Simulation summary

| Formula | System | Method | Remark | Result |
|---|---|---|---|---|
| Si(100)-(2×1), with one Cl on each dimer atom | (cyclopentadienyl)tris(dimethylamido)hafnium adsorbed, 1.18 nm² cell | r2SCAN+rVV10 | an electron probably moves on adsorption | shortest H–Cl distance between the molecule and the surface (H in the molecule, Cl in the surface) 2.81 Å |
| β-Si3N4(0001) with 6.0 Cl and 6.0 NH per nm² | tricarbonyl(trimethylenemethane)ruthenium adsorbed, 1.50 nm² cell | r2SCAN+rVV10 | - | shortest H–Cl distance between the molecule and the surface (H in the molecule, Cl in the surface) 2.88 Å; sum of the Bader net atomic charges over the adsorbed molecule -0.01 e |